DFT results

crystal, space group, functional, result
LiAlTeSe, Cc, r2SCAN+rVV10, mean Bader effective charge QB of Li 0.88 e; mean Bader effective charge QB of Al 2.13 e; mean Bader effective charge QB of Te -1.45 e; mean Bader effective charge QB of Se -1.57 e
Zr(SeO3)2 (zirconium selenite), P21/c, r2SCAN, mean Bader effective charge QB of Zr 2.77 e; mean Bader effective charge QB of Se 2.17 e; mean Bader effective charge QB of O -1.19 e
CaNiIn6, P4/mmm, r2SCAN, mean Bader effective charge QB of Ca 1.40 e; mean Bader effective charge QB of Ni -0.55 e; mean Bader effective charge QB of In -0.14 e
CuP4N7, Pmn21, r2SCAN, mean Bader effective charge QB of Cu 0.68 e; mean Bader effective charge QB of P 3.62 e; mean Bader effective charge QB of N -2.16 e
CaMgSb2, Pnma, r2SCAN+rVV10, mean Bader effective charge QB of Ca 1.42 e; mean Bader effective charge QB of Mg 1.54 e; mean Bader effective charge QB of Sb -1.48 e
Zr3NiSb7, Pnma, r2SCAN, mean Bader effective charge QB of Zr 1.45 e; mean Bader effective charge QB of Ni -0.28 e; mean Bader effective charge QB of Sb -0.58 e
C10H2N4O8Pb3, C2/c, r2SCAN+rVV10, mean Bader effective charge QB of Pb 1.45 e; mean Bader effective charge QB of C 1.07 e; mean Bader effective charge QB of O -1.26 e; mean Bader effective charge QB of N -1.32 e; mean Bader effective charge QB of H 0.12 e
ScHfAl, P63/mmc, r2SCAN, mean Bader effective charge QB of Sc 1.29 e; mean Bader effective charge QB of Hf 0.33 e; mean Bader effective charge QB of Al -1.62 e
cuprostibite (dicopper antimonide), -, r2SCAN, mean Bader effective charge QB of Cu 0.01 e; mean Bader effective charge QB of Sb -0.02 e
Ti2Ta4C3P3, C2/c, r2SCAN, mean Bader effective charge QB of Ti 1.59 e; mean Bader effective charge QB of Ta 1.71 e; mean Bader effective charge QB of C -1.98 e; mean Bader effective charge QB of P -1.36 e
Sr8Cu8O17, C2/m, r2SCAN, mean Bader effective charge QB of Sr 1.59 e; mean Bader effective charge QB of Cu 1.02 e; mean Bader effective charge QB of O -1.23 e
Sn(BF4)F, Cc, r2SCAN+rVV10, mean Bader effective charge QB of Sn 1.67 e; mean Bader effective charge QB of B 2.52 e; mean Bader effective charge QB of F -0.84 e
Cu2AsF6, C2/c, r2SCAN+U+rVV10, mean Bader effective charge QB of Cu 1.14 e; mean Bader effective charge QB of As 2.06 e; mean Bader effective charge QB of F -0.72 e
SrMgAg2, P63/mmc, r2SCAN, mean Bader effective charge QB of Sr 1.37 e; mean Bader effective charge QB of Mg 1.34 e; mean Bader effective charge QB of Ag -1.36 e
PaCuSi, P63/mmc, r2SCAN, mean Bader effective charge QB of Pa 1.60 e; mean Bader effective charge QB of Cu -0.81 e; mean Bader effective charge QB of Si -0.79 e
Sc5Sn2Si2, Cmce, r2SCAN, mean Bader effective charge QB of Sc 1.47 e; mean Bader effective charge QB of Sn -1.71 e; mean Bader effective charge QB of Si -1.97 e
FeAl2S4 (iron thioaluminate), I-4, r2SCAN, mean Bader effective charge QB of Fe 1.10 e; mean Bader effective charge QB of Al 2.34 e; mean Bader effective charge QB of S -1.45 e
CrMn3Ir12, P4/mmm, r2SCAN, mean Bader effective charge QB of Cr 1.15 e; mean Bader effective charge QB of Mn 1.02 e; mean Bader effective charge QB of Ir -0.35 e
KSb2F7, P21/c, r2SCAN+rVV10, mean Bader effective charge QB of K 0.91 e; mean Bader effective charge QB of Sb 2.22 e; mean Bader effective charge QB of F -0.77 e
Ta14NbMo, Cmmm, r2SCAN, mean Bader effective charge QB of Ta 0.04 e; mean Bader effective charge QB of Nb 0.14 e; mean Bader effective charge QB of Mo -0.68 e
Cs2ThO3 (cesium thorate), C2/m, r2SCAN, mean Bader effective charge QB of Cs 0.80 e; mean Bader effective charge QB of Th 2.65 e; mean Bader effective charge QB of O -1.42 e
K2SrInAs2, Pmc21, r2SCAN+rVV10, mean Bader effective charge QB of K 0.72 e; mean Bader effective charge QB of Sr 1.41 e; mean Bader effective charge QB of In 0.17 e; mean Bader effective charge QB of As -1.51 e
Ca2BiSbO6, P21/m, r2SCAN, mean Bader effective charge QB of Ca 1.61 e; mean Bader effective charge QB of Bi 1.95 e; mean Bader effective charge QB of Sb 2.96 e; mean Bader effective charge QB of O -1.35 e
Zr6AuSb2, P-62m, r2SCAN, mean Bader effective charge QB of Zr 1.05 e; mean Bader effective charge QB of Au -2.49 e; mean Bader effective charge QB of Sb -1.89 e
LuNiSn4, Cmmm, r2SCAN, mean Bader effective charge QB of Lu 1.50 e; mean Bader effective charge QB of Ni -0.43 e; mean Bader effective charge QB of Sn -0.27 e
Zr2GeSi, P21/m, r2SCAN, mean Bader effective charge QB of Zr 1.35 e; mean Bader effective charge QB of Ge -1.30 e; mean Bader effective charge QB of Si -1.39 e
Ni5Cr(PO4)6, R3, r2SCAN+U, mean Bader effective charge QB of Ni 1.51 e; mean Bader effective charge QB of Cr 2.21 e; mean Bader effective charge QB of P 3.89 e; mean Bader effective charge QB of O -1.38 e
Cu2UO2(AsO4)2, C2/m, r2SCAN+U, mean Bader effective charge QB of Cu 1.32 e; mean Bader effective charge QB of U 3.13 e; mean Bader effective charge QB of As 2.88 e; mean Bader effective charge QB of O -1.15 e
YZnAl, P63/mmc, r2SCAN, mean Bader effective charge QB of Y 1.56 e; mean Bader effective charge QB of Zn -1.52 e; mean Bader effective charge QB of Al -0.04 e
Mg2Ir2Si3, C2/m, r2SCAN, mean Bader effective charge QB of Mg 1.62 e; mean Bader effective charge QB of Ir -2.43 e; mean Bader effective charge QB of Si 0.54 e
Lu(TeO3)F, P21/m, r2SCAN, mean Bader effective charge QB of Lu 2.32 e; mean Bader effective charge QB of Te 2.34 e; mean Bader effective charge QB of O -1.28 e; mean Bader effective charge QB of F -0.82 e
Mo3Al2Si4, C2, r2SCAN, mean Bader effective charge QB of Mo -0.41 e; mean Bader effective charge QB of Al 1.76 e; mean Bader effective charge QB of Si -0.57 e